crystal & symmetry & case & functional & remark & result \\
\hline
glassy GeSe2 & - & one HCl molecule, at one cell's lowest site, centred 3.3 Å from the nearest atom of the undisturbed glass, closest contact H to Se 2.26 Å & rev-vdW-DF2 on r2SCAN+rVV10 geometries & not checked against measurements; a learned potential made the glass & solution energy E_sol (gas-phase reference, negative = bound) -0.47 eV \\
SiH2N(CH3)2–H bond-breaking step SiH3N(CH3)2* → SiH2N(CH3)2* + H* on Si-terminated CoSi2(111) with 1.8 PF3 nm⁻² preadsorbed & - & 1.12 nm² cell & r2SCAN+rVV10//rev-vdW-DF2 & the same calculation in rev-vdW-DF2 missed its lab check on clean surfaces' barriers; any barrier to entering the layer is left out & apparent activation barrier, referenced to the gas-phase reactant -0.57 eV \\
overall reaction MoBr4(g) + 10/3 SiH3N(CH3)2(g) -> MoSi2(s) + 4/3 SiHBr3(g) + 10/3 CH3NCH2(g) + 6 H2(g) & - & - & CCSD(T) with measured sublimation enthalpies and rev-vdW-DF2's formation energy of the solid & - & reaction enthalpy at 298 K -0.61 eV \\
aqueous-phase rupture of the Si–N linkage in Si(CH3)(OH)2-NHSiH3, a cluster mimicking SiCN, by OH⁻ in the presence of N(CH3)4⁺ & - & 3 further explicit waters, etchant at 1 mol/L, its parts already together, associative path & ωB97M-V/C-PCM//B3LYP-D4 & this method missed its lab check & ΔG of the reactant complex vs. separated reactants (25 °C) -10.3 kJ mol⁻¹; ΔG_TS1 referenced to the separate reactants (Si–O bond making and H transfer, T = 25 °C) 38.3 kJ mol⁻¹; ΔG(INT) vs. separated reactants (adduct, 25 °C) 15.0 kJ mol⁻¹; ΔG(separated reactants → TS2) for Si–N bond cleavage with transfer of hydrogen at 25 °C 54.8 kJ mol⁻¹; G_rel of the product complex (25 °C, reference: infinitely separated reactants) -47.9 kJ mol⁻¹ \\
clean GaN(10-10) & - & O atom (bonded to O, and to Ga of the surface) of intact adsorbed O2, coverage 1.01 per nm² & r2SCAN on r2SCAN+rVV10 geometries & less sure, as electrons probably drifted into a level that the hole pulls down & atoms-in-molecules (AIM) charge on O with the core vacancy present and its charge counted -0.34 e; screening electrons gained by the adsorbate with the core hole (Bader count, which overstates charge transfer) 0.52 \\
the gas-phase dissociation NbCl5(SMe2) → NbCl4(SMe2) + Cl & - & - & ωB97M-V//ωB97X-D3(BJ) & not checked against measurements & dissociation energy at 0 K 2.71 eV \\
Sn diffusion along the Cu(111)/Al-terminated α-Al2O3(0001) coincidence interface & - & matched at 13:4 surface cells, rotated by 13.9°, Al2O3 strained by -4.2% and -4.2% & RPBE & the same calculation in r2SCAN missed its lab check; an idealized interface; metastable, as the host can rebuild around the defect; the cell's two interfaces act on each other across the thin layer & energy of the segregated solute minus that at its most stable site in bulk Cu -0.96 eV \\
Nb & Im-3m & in tension along [111], other stresses relaxed & r²SCAN & - & bond length d of the most stretched Nb–Nb pair at a tensile strain of 0% 2.861 Å; bond length d of the most stretched Nb–Nb pair at a tensile strain of 1% 2.889 Å; bond length d of the most stretched Nb–Nb pair at a tensile strain of 2.5% 2.932 Å; bond length d of the most stretched Nb–Nb pair at a tensile strain of 3.8% 2.968 Å; bond length d of the most stretched Nb–Nb pair at a tensile strain of 4.4% 2.986 Å; bond length d of the most stretched Nb–Nb pair at a tensile strain of 5% 3.004 Å \\
adsorbate-free Au(111) & - & surface Au atom (bonded to 9 Au, and to N of the adsorbate; 0.2 Å above the adsorbate-free surface's top heavy atom; one of 2 alike) beside the adsorbed product of the step SiMe3(NMe2) → SiMe3* + NMe2*, coverage 0.86 per nm² & r2SCAN ΔSCF on r2SCAN+rVV10 geometries & its lab check passed, but had no case like this; the real surface's full reconstruction is left out; the product may have lower forms & Au 4f7/2 core-level binding energy (CLBE, Fermi-level reference, aligned to one measured peak) 83.45 eV; Au 4f7/2 CLS relative to the substrate component -0.49 eV; initial-state part of BE(Au 4f7/2) − BE(substrate Au 4f7/2) -0.38 eV; Au 4f7/2 core-level shift from the substrate line (final-state part only) -0.11 eV \\
zinc-blende ZnS & F-43m & B on S's site & DD-RSH-CAM & - & emission bandwidth at 300 K for hole capture by a center of charge -1 0.43 eV \\
gas-phase reaction Al(Me-amd)I2 → Al(CH3)I2 + CH3NCNCH3 & - & Me-amd: N,N'-dimethylacetamidinate & PBE0-D3(BJ) & the same calculation in ωB97M-V missed its lab check on main-group barriers; the saddle lies below the separated products; a bond opens before this saddle, over an unknown barrier & activation entropy at 298 K and 1 bar (one step) 8 J/(mol K) \\
gas-phase dissociative electron attachment e⁻ + GeF(hmds) → Ge(hmds)⁻ + F & - & hmds: bis(trimethylsilyl)amido & r2SCAN-D4//ωB97X-D3(BJ) & not checked against measurements & E_th (thermochemical, 0 K) 4.58 eV \\